Calculated properties

near-interface V_O, SiO₂ on the polar faces of Al₀.₂₅Ga₀.₇₅N, 1.4 Å into the a-SiO₂ layer from interface 1 with the (0001) metal face of Al₀.₂₅Ga₀.₇₅N, bonded to 1 Ga and 2 Si by r2SCAN (remark: one site in one model; includes a wider rearrangement of the stack; the carrier is trapped on other atoms nearby; not converged with the cell's size; the same calculation in HSE06 missed its lab check) → disproportionation energy U_eff for 2 D^q → D^(q+1) + D^(q−1), q = +1 0.09 eV, disproportionation energy U_eff for 2 D^q → D^(q+1) + D^(q−1), q = 0 0.84 eV
antipolar orthorhombic (Pbca) Hf0.5Zr0.5O2 with Mg on 6.25% of the cation sites and compensating vacancies on 3.12% of the O sites, clamped to the polar phase's (111) plane at +2% biaxial strain, in its own lowest orientation, one quasi-random Hf15Zr15Mg2O62 cell by LDA (remark: not checked against measurements) → total energy difference with respect to the Pca2_1 ferroelectric film -6.2 meV per formula unit
amorphous SiO2 between TiN(001) electrodes with 1.7 more O per nm², added O atom (bonded to 5 Ti at 2.12 to 2.29 Å; in the electrode's outer plane) at O on N's site (in the electrode's outer plane) in a stack by r2SCAN ΔSCF (remark: atoms' shifts narrowly missed their lab check; one small model of the interface; the shift's zero is unsure by a few tenths of an eV) → O 1s XPS chemical shift from the mean binding energy 3–5.5 Å from the metal electrode in defect-free amorphous SiO₂ -2.02 eV
H-terminated Si(111) (one H per surface Si) after addition of 2.6 HCl per nm², recoil ejection of Cl from the surface, kick along the outward normal to the Cl atom, which has 1 Cl-Si bond to the surface and is outermost, 1.15 nm² cell at 0 K, one trajectory after a recoil of 3.997 eV, the departing fragment being the kicked atoms with any ligands that hung on them, less any that have broken away by r2SCAN molecular dynamics → sum of the atomic-sphere magnetic moments of the departing fragment at 281.07 fs 0.10 Bohr magnetons